| crystal | symmetry | theory | result |
|---|---|---|---|
| LaHfPd2 | P4/mmm | r2SCAN meta-GGA | width of the photon-energy range with hyperbolic dispersion 0.00 eV; mean imaginary part of the interband dielectric function from 800 to 2500 nm 28 |
| TiNbS₄ | P2/m | r²SCAN+rVV10 | real part ε1 of the complex permittivity for 633 nm light 0.24; dielectric loss factor ε″ at 633 nm wavelength 10 |
| Ba₂MoO₃F₄ | Cc | r2SCAN meta-GGA | band gap pressure coefficient 9.2 meV/GPa; calculated change in band gap per unit volumetric strain -0.58 eV; calculated dE_g^dir/d ln V -0.58 eV; K 63.2 GPa |
| MnF₄ (manganese(IV) fluoride) | I4₁/a | r²SCAN+U | elastic stiffness constant C16 1.6 GPa |
| Ac2NiO4 | I4/mmm | r²SCAN+U | main component Vzz of the EFG tensor at Ni 10.6 ×10²¹ V/m²; nickel electric field gradient (EFG) asymmetry parameter 0.00; abs(CQ) for Ni 41.4 MHz; highest nuclear quadrupole resonance frequency of nickel 20.7 MHz; main component Vzz of the EFG tensor at Ac -25.1 ×10²¹ V/m²; actinium electric field gradient (EFG) asymmetry parameter 0.00 |
| PbSnCl₆ | R-3 | r²SCAN+rVV10 | chlorine 3p occupation number per atom 5.4; VBM-referenced center of mass of the occupied Cl 3p partial DOS -1.61 eV |
| V₆Cr₅Si | Immm | r2SCAN meta-GGA | N_3d(EF) of V in states/(eV·V atom) 0.75; N_3d(EF) of Cr in states/(eV·Cr atom) 0.49; N_3p(EF) of Si in states/(eV·Si atom) 0.25 |
| CsYIn2I6 | R3 | r²SCAN+rVV10 | mean Bader basin volume V_Bader of Cs 41.5 Å^3; mean Bader basin volume V_Bader of Y 16.2 Å^3; mean Bader basin volume V_Bader of In 32.3 Å^3; mean Bader basin volume V_Bader of I 54.8 Å^3 |